DFT results

HISS gives a thin (110)-oriented layer of Pb₃SnSe₄ (approximately 12 Å thick, {100} in cubic notation, with zinc replacing the outermost tin) an ionization potential (IP) of 4.56 eV.
HSE06 gives a (111)-oriented antifluorite Mg₂C surface (t_film = 18.8 Å) an ionization potential (IP) of 3.26 eV.
SOGGA predicts that a neutral Te-site vacancy (3-fold site) in a sheet of Sb₂Te₅ (35 atoms per supercell) has an ionization potential (IP) of 4.68 eV.
HSE06 gives a (100)-oriented Na₂CdSnS₄ surface (No. 82) (t_film = 16.1 Å) an ionization potential (IP) of 6.69 eV.
r2SCAN gives the (110) surface of CdZnTe2 (Pmc21) (3.8 Å film) an ionization potential (IP) of 5.61 eV.
LDA gives a (100)-oriented Ba₂Sr₂P₂O surface (No. 139) (t_film = 9.6 Å) an ionization potential (IP) of 2.46 eV.
HSE06 predicts that the (001) surface of AgSbS2 (P2/c) (5.4 Å film) has an ionization potential (IP) of 5.74 eV.
HSE12 predicts that a (010)-oriented LiCN surface (No. 62) (t_film = 9.1 Å) has an ionization potential (IP) of 9.17 eV.
HISS gives a (112̄0)-oriented ordered In₀.₂₅Ga₀.₇₅P₀.₇₅As₀.₂₅ surface (No. 160) (t_film = 4.0 Å) an ionization potential (IP) of 6.20 eV.
mTASK gives a 2D form of Si₂Se (No. 63) (3-layer) an ionization potential (IP) of 4.84 eV.
LDA predicts that a (010)-oriented ordered Rb₀.₂Na₀.₈I surface (No. 12) (t_film = 9.3 Å) has an ionization potential (IP) of 5.57 eV.
r2SCAN predicts that a thin (112̄0)-oriented layer of RbMgCrBr₆ (approximately 10 Å thick) has an ionization potential (IP) of 6.85 eV.
r2SCAN predicts that a (112̄0)-oriented YScCS surface (No. 160) (t_film = 7.1 Å) has an ionization potential (IP) of 3.55 eV.
r²SCAN+rVV10 gives Te substituting for S (next to 1 Sn and 2 Ti) in a sheet of Hf2Ti2SnS10 (1 in 30) an ionization potential (IP) of 6.38 eV.
LDA predicts that a (112̄0)-oriented NaIBr₂ surface (No. 194) (t_film = 6.9 Å) has an ionization potential (IP) of 5.87 eV.
r2SCAN predicts that the (110) surface of SnPo (F-43m) (12.7 Å film) has an ionization potential (IP) of 4.71 eV.
r2SCAN predicts that a neutral Mo-on-S antisite (next to 1 Re and 2 Ta) in a sheet of TaMoReS₆ (27 atoms per supercell) (remark: doubtful) has an ionization potential (IP) of 5.43 eV.
r2SCAN gives a (010)-oriented SnZnO₂ surface (No. 6) (t_film = 8.5 Å) an ionization potential (IP) of 4.65 eV.
HSE06 predicts that substitutional vanadium on the Nb site in a sheet of NbOBr₂ (1 out of 8) has an ionization potential (IP) of 6.37 eV.
r2SCAN gives a (110)-oriented KHfO₃ surface (No. 15) (t_film = 7.7 Å) an ionization potential (IP) of 4.35 eV.
TM predicts that a (100)-oriented Ti₃Pt₃Ge₂Si surface (No. 44) (t_film = 8.3 Å) has an ionization potential (IP) of 4.32 eV.
PBEsol predicts that a (112̄0)-oriented SrRhO₆I surface (No. 149) (t_film = 5.2 Å) has an ionization potential (IP) of 5.47 eV.
PBEsol gives the (010) surface of Ga2Ti2O7 (P21/c) (4.9 Å film) an ionization potential (IP) of 6.95 eV.
r2SCAN gives a neutral Ga-on-B antisite in a sheet of GaBNP (32 atoms per supercell) an ionization potential (IP) of 5.42 eV.
r2SCAN gives a (100)-oriented AlB₂P₂As surface (No. 5) (t_film = 10.3 Å) an ionization potential (IP) of 5.04 eV.
MS1 predicts that a (010)-oriented Ga₂AlB₂P₅ surface (No. 8) (t_film = 3.5 Å) has an ionization potential (IP) of 5.81 eV.
r2SCAN gives the (001) surface of PdTeI (P42/mmc) (11.2 Å film) an ionization potential (IP) of 5.51 eV.
PBEsol gives a (010)-oriented MgCdZnSe₃ surface (No. 44) (t_film = 4.2 Å) an ionization potential (IP) of 5.92 eV.
HISS+SOC gives the (110) surface of InGaNAs (Pmc21) (9.9 Å film) an ionization potential (IP) of 5.81 eV.
HSE06 gives the (11-20) surface of HgSnS (P3m1) (7.9 Å film) an ionization potential (IP) of 5.06 eV.
HSEsol gives a (100)-oriented BeZnSn₂As₄ surface (No. 121) (t_film = 14.4 Å) an ionization potential (IP) of 4.59 eV.
PBEsol gives a (010)-oriented KCN₆O₂ surface (No. 2) (t_film = 12.1 Å) an ionization potential (IP) of 6.44 eV.